DFT results

## oxygen vacancy (V_O) close to the interface between amorphous SiO2 and amorphous InGaZnO4 (model 2), a-InGaZnO4 side, 5.2 Å from interface 1, local coordination 1 Ga + 1 In + 2 Zn
HISS results
remark: one site in one model; one charge is only metastable; the glass itself may hold the carrier; a nearby site is lower; a lower state of another sort isn't counted; not converged with the cell's size; a lower structure may be missing; the same calculation in HSE06 missed its lab check
E(+2/+1) − E_V, with E_V of amorphous InGaZnO4: 3.65 eV

## Al on Ga's site near the interface of amorphous Al2O3 on amorphous InGaZnO4, 2.2 Å into the amorphous InGaZnO4 from interface 1
TASK results
remark: one site in one model; a metastable level in HSE06; includes a wider rearrangement of the stack; the same calculation in HSE06 missed its lab check
E(+2/+1) − E_V, with E_V of amorphous InGaZnO4: 0.99 eV

## near-interface oxygen vacancy in a-HfO2/a-InGaZnO4, a-HfO2 side, 0.0 Å from interface 1, local coordination 2 Hf + 1 In + 1 Zn
TASK results
remark: one site in one model; a metastable level in HSE06; includes a wider rearrangement of the stack; not converged with the cell's size; the same calculation in HSE06 missed its lab check
E(+1/0) − E_V, with E_V of amorphous InGaZnO4: 2.00 eV